First-principles data

We ran DFT-LDA on monoclinic K2PbGeO4 in C2 and found that its electron effective mass m* is 1.22 m_e.

We ran PBE+rVV10L on tetragonal LuNaSSe in I4_1md (+1.5% uniaxial strain along [110], other dimensions held) and found that its electron effective mass m* is 0.38 m_e.

We ran GGA-PBEsol on trigonal GaAlP2 in P3m1 (+2.4% biaxial strain in the (11-20) plane, other dimensions held) (remark: doubtful) and found that its electron effective mass m* is 0.13 m_e.

When tetragonal Tl2InGaSe4 in I-42m is calculated with mBJ, the electron effective mass m* is 0.46 m_e.